Computed values

[r2SCAN on HSE06 geometries] bixbyite In2O3 in Ia-3, Ga–Mo complex (Ga_In–Mo_In), charge +1, spin 1, on the In site with 6 O at a mean 2.18 Å and the In site with 6 O at a mean 2.19 Å, about C1 symmetry, nucleus: In with 6 O at 2.11 to 2.28 Å, 3.38 Å from the atom with the most spin: ¹¹⁵In nuclear quadrupole coupling constant = -88.3 MHz, Voronoi spin population of the atom = 0.007 electrons
[GGA-PBEsol] bare Ru(0001), band of the C-C stretch of CH bonded to two C and Ru (mixed with the C-C stretch of CH bonded to two C; the lower in wavenumber of 2 such; one mode per cell) at the reacting site before the step C5H5* + H* → CpH (earlier: CpH dissociates at a bond to H), 1.0 nm² cell (remark: such values missed their lab check in r2SCAN+rVV10): harmonic vibrational wavenumber ν̃ = 992 cm-1
[r²SCAN] Na at an Ru site in a-Ru70Ta30, avg. over sites (remark: not checked against measurements; a learned potential made the glass): substitutional energy with respect to bulk sodium and bulk ruthenium = 2.73 eV
[LAK on r2SCAN geometries] a-InGaO (In:Ga = 1:5), H atom (neighbours Ga at 1.54 Å (which has 3 O); nearest O at 2.38 and 2.45 Å) at interstitial H (charge -1; as H on metal; nearest metals Ga at 1.5 Å, In at 2.5 Å, Ga at 2.8 Å, Ga at 2.9 Å and Ga at 3.2 Å) (remark: such values missed their lab check, which had only other elements; a learned potential made the glass; usually not the lowest form at this charge): nuclear quadrupole coupling constant C_Q of ²H = 0.083 MHz, EFG asymmetry parameter η = 0.13
[HSE] Si2CN4 in Aea2, Cd dopant on a C site (Cd_C), atoms exchanged with reservoirs of the pure elements (remark: not checked against measurements): formation energy for EF in the middle of the band gap = 3.75 eV, lowest-formation-energy charge state at midgap = 0.00 e, formation energy (charge +4, Fermi level at VBM) = -0.30 eV, formation energy (charge +3, Fermi level at VBM) = -0.04 eV, formation energy (charge +2, Fermi level at VBM) = 0.87 eV, formation energy (charge +1, Fermi level at VBM) = 2.17 eV
[HISS] HfZrO4 in Pc, La on Zr's site, net spin 1 μB at charge 0 and 0 μB at charge -1 (remark: the same atoms are lower as another defect; the host also self-traps holes; such barriers missed their lab check, and real ones can be far lower): classical hole-capture energy barrier from the crossing of the configuration-coordinate curves, initial charge -1 = 0.01 eV, Marcus hole-capture barrier, q = -1 = 0.02 eV
[HSE] CaF2 in Fm-3m, S at an interstitial site (S_i), in the energetically most favorable arrangement on its migration route (remark: a rival form or path lies close; not checked against measurements): relaxation volume in charge state +2 with the Fermi level at the valence band maximum = 29.9 Å³, relaxation volume ΔV_rel of the +2 charge state, Fermi energy at the conduction band edge = 54.3 Å³
[RPBE on r2SCAN geometries] TaN in P-6m2, Mg on Ta's site, rich limits set by the pure elements or spontaneous vacancies, ignoring other compounds (remark: not checked against measurements): heat of solution of bulk magnesium at the Ta-rich limit = 2.22 eV, heat of solution of bulk magnesium at the N-rich limit = 0.33 eV